DFT results

r2SCAN+U gives Li4Mn3O8 [R-3m] a phonon mean free path at 50% cumulative lattice thermal conductivity at room temperature (BTE, r2SCAN+U) of 31.5 nm and a four-phonon contribution to the total scattering rate of heat-carrying phonons at room temperature (BTE, r2SCAN+U) of 5.6 %.
r2SCAN+U predicts that Na4CuO3 [Cc, #9] has a phonon mean free path at 50% cumulative lattice thermal conductivity at room temperature (BTE, r2SCAN+U) of 1.8 nm, a four-phonon contribution to the total scattering rate of heat-carrying phonons at room temperature (BTE, r2SCAN+U) of 25.4 % and a fraction of bulk lattice thermal conductivity retained at a grain size of 50 nm (300 K, r2SCAN+U) of 93.3 %.
r2SCAN+U gives Mg30MnCrO32 [P4/mmm, #123] a phonon mean free path at 50% cumulative lattice thermal conductivity at room temperature (BTE, r2SCAN+U) of 321.8 nm and a four-phonon contribution to the total scattering rate of heat-carrying phonons at room temperature (BTE, r2SCAN+U) of 3.5 %.
r2SCAN+U predicts that CaCu2O3 [Cmmm, #65] has a phonon mean free path at 50% cumulative lattice thermal conductivity at room temperature (BTE, r2SCAN+U) of 9.1 nm and a four-phonon contribution to the total scattering rate of heat-carrying phonons at room temperature (BTE, r2SCAN+U) of 14.1 %.
r2SCAN+U predicts that CrOF [Pmn21] has a phonon mean free path at 50% cumulative lattice thermal conductivity at room temperature (BTE, r2SCAN+U) of 41.0 nm, a four-phonon contribution to the total scattering rate of heat-carrying phonons at room temperature (BTE, r2SCAN+U) of 5.0 % and a fraction of bulk lattice thermal conductivity retained at a grain size of 50 nm (300 K, r2SCAN+U) of 51.9 %.
r2SCAN+U gives Zn2MnTa2O8 [C2/c, #15] a phonon mean free path at 50% cumulative lattice thermal conductivity at room temperature (BTE, r2SCAN+U) of 41.4 nm and a four-phonon contribution to the total scattering rate of heat-carrying phonons at room temperature (BTE, r2SCAN+U) of 7.0 %.
r2SCAN+U gives FeV2O6 [C2/c, #15] a phonon mean free path at 50% cumulative lattice thermal conductivity at room temperature (BTE, r2SCAN+U) of 4.2 nm and a four-phonon contribution to the total scattering rate of heat-carrying phonons at room temperature (BTE, r2SCAN+U) of 21.8 %.
r2SCAN+U predicts that CuMnO2 [C2/m, #12] has a phonon mean free path at 50% cumulative lattice thermal conductivity at room temperature (BTE, r2SCAN+U) of 72.1 nm, a four-phonon contribution to the total scattering rate of heat-carrying phonons at room temperature (BTE, r2SCAN+U) of 13.0 % and a fraction of bulk lattice thermal conductivity retained at a grain size of 50 nm (300 K, r2SCAN+U) of 43.2 %.
r2SCAN+U predicts that Ca2Co(SO3)3 [P-1, #2] has a phonon mean free path at 50% cumulative lattice thermal conductivity at room temperature (BTE, r2SCAN+U) of 18.0 nm and a four-phonon contribution to the total scattering rate of heat-carrying phonons at room temperature (BTE, r2SCAN+U) of 12.3 %.
r2SCAN+U gives MgMn2Rh2O8 [Imm2, #44] a phonon mean free path at 50% cumulative lattice thermal conductivity at room temperature (BTE, r2SCAN+U) of 163.6 nm and a four-phonon contribution to the total scattering rate of heat-carrying phonons at room temperature (BTE, r2SCAN+U) of 2.3 %.
r2SCAN+U gives Ni9O10 [P-1, #2] a phonon mean free path at 50% cumulative lattice thermal conductivity at room temperature (BTE, r2SCAN+U) of 59.2 nm and a four-phonon contribution to the total scattering rate of heat-carrying phonons at room temperature (BTE, r2SCAN+U) of 3.4 %.
r2SCAN+U predicts that Rb5GdMo4O16 [P2/m, #10] has a phonon mean free path at 50% cumulative lattice thermal conductivity at room temperature (BTE, r2SCAN+U) of 3.9 nm, a four-phonon contribution to the total scattering rate of heat-carrying phonons at room temperature (BTE, r2SCAN+U) of 33.7 % and a fraction of bulk lattice thermal conductivity retained at a grain size of 50 nm (300 K, r2SCAN+U) of 92.5 %.
r2SCAN+U gives ferberite (FeWO4) [P2/c, #13] a phonon mean free path at 50% cumulative lattice thermal conductivity at room temperature (BTE, r2SCAN+U) of 13.4 nm, a four-phonon contribution to the total scattering rate of heat-carrying phonons at room temperature (BTE, r2SCAN+U) of 5.5 % and a fraction of bulk lattice thermal conductivity retained at a grain size of 50 nm (300 K, r2SCAN+U) of 71.2 %.
r2SCAN+U predicts that MnTaO4 [P-1, #2] has a phonon mean free path at 50% cumulative lattice thermal conductivity at room temperature (BTE, r2SCAN+U) of 48.2 nm and a four-phonon contribution to the total scattering rate of heat-carrying phonons at room temperature (BTE, r2SCAN+U) of 4.3 %.
r2SCAN+U gives NiV2O6 [P-1] a phonon mean free path at 50% cumulative lattice thermal conductivity at room temperature (BTE, r2SCAN+U) of 33.9 nm and a four-phonon contribution to the total scattering rate of heat-carrying phonons at room temperature (BTE, r2SCAN+U) of 5.0 %.
r2SCAN+U gives Zr2MoO6 [P-1] a phonon mean free path at 50% cumulative lattice thermal conductivity at room temperature (BTE, r2SCAN+U) of 52.0 nm and a four-phonon contribution to the total scattering rate of heat-carrying phonons at room temperature (BTE, r2SCAN+U) of 2.0 %.